DFT results

Formula	Symmetry	Case	Functional	Remark	E_f [eV]
BaLaPt8B2	P6/mmm	neutral B monovacancy, 36-atom simulation cell, with respect to the elemental phases	HSE	doubtful: it includes the strain energy of another functional's geometry	1.31
La4BiTe7	P-4m2	neutral Bi on the Te site (site 4 of 5), 24-atom simulation cell, with respect to the elemental phases	HSE	doubtful: it includes the strain energy of another functional's geometry	2.06
LaYP2	P4/mmm	neutral P monovacancy (next to 2 La and 4 Y), 32-atom simulation cell, with respect to the elemental phases	GGA-PBEsol	-	2.96
NbWAl6	C2/m	neutral C in an interstitial position, 24-atom simulation cell, with respect to the elemental phases	MACE-MPA-0 (machine-learned potential)	-	1.77
Pb5Sn3S8	Pmm2	neutral S vacancy (site 2 of 6), 32-atom cell, from the pure elements	DFT-LDA	-	2.52
HfCoSi	P4/nmm	neutral Hf monovacancy, 24-atom simulation cell, with respect to the elemental phases	r²SCAN+rVV10	-	4.35
In6GaAlN8	Cm	neutral N monovacancy (site 3 of 8), 32-atom simulation cell, with respect to the elemental phases	HSE	doubtful: it includes the strain energy of another functional's geometry	3.11
Ba5InAl5	P-6m2	neutral C in an interstitial position, 33-atom simulation cell, with respect to the elemental phases	DFT-LDA	doubtful: it includes the strain energy of another functional's geometry	1.47
SrCaU2O8	P2/m	neutral O vacancy (site 3 of 4), 24-atom cell, from the pure elements	optPBE-vdW	doubtful: it includes the strain energy of another functional's geometry	2.60
Hf2PtAl2	P4/mbm	neutral Hf on the Pt site, 40-atom simulation cell, with respect to the elemental phases	r²SCAN	-	4.63
Mg2NiAg	Fm-3m	neutral Mg monovacancy, 32-atom simulation cell, with respect to the elemental phases	PET-OMat-S (machine-learned potential)	-	1.86
YPdAl5	P4/mmm	neutral H in an interstitial position, 28-atom simulation cell, with respect to the elemental phases	GGA-PBEsol	-	0.05
TaMoReS6	-	neutral Mo on the S site (next to 1 Re and 2 Ta) in a sheet, 27-atom simulation cell, with respect to the elemental phases	GGA-PBEsol	-	5.77
InGa6P7	R3m	neutral Ga vacancy (site 6 of 6), 42-atom cell, from the pure elements	HSE	doubtful: it includes the strain energy of another functional's geometry	5.35
germanium	P42/mnm	neutral monovacancy (site 2 of 2), 48-atom simulation cell, with respect to the elemental phases	GGA-PBEsol	doubtful	2.85
CaCuO2	Cmmm	neutral Cu monovacancy (4-fold site), 32-atom simulation cell, with respect to the elemental phases	GGA-PBEsol	-	-0.13
Sc5Co2As	Fmmm	neutral As on the Co site, 32-atom simulation cell, with respect to the elemental phases	WC	doubtful: it includes the strain energy of another functional's geometry	-2.42
CoMoP2	P63/mmc	neutral Co monovacancy, 32-atom simulation cell, with respect to the elemental phases	r²SCAN+rVV10	-	1.00
Sr2SnSb2	P4/mbm	neutral H interstitial, 30-atom cell, from the pure elements	DFT-LDA	doubtful: it includes the strain energy of another functional's geometry	-0.03
BaCaMgAu2	I-4m2	neutral Ca monovacancy, 25-atom simulation cell, with respect to the elemental phases	HSE	doubtful: it includes the strain energy of another functional's geometry	0.95
Ba2RhNi	R3m	neutral Ni vacancy, 28-atom cell, from the pure elements	GGA-PBEsol	-	1.05
magnesium boron nitride	P63/m	neutral B on the N site, 28-atom simulation cell, with respect to the elemental phases	PET-OMat-S+D3(BJ) (machine-learned potential)	-	5.73
ordered ZrSe1.5Te0.5	C2/m	neutral Se monovacancy (site 3 of 3), 36-atom simulation cell, with respect to the elemental phases	DFT-LDA	doubtful: it includes the strain energy of another functional's geometry	2.79
hexagonal promethium oxide	-	neutral O monovacancy (4-fold site), 30-atom simulation cell, O-rich chemical potentials	HSE	doubtful: it includes the strain energy of another functional's geometry	6.64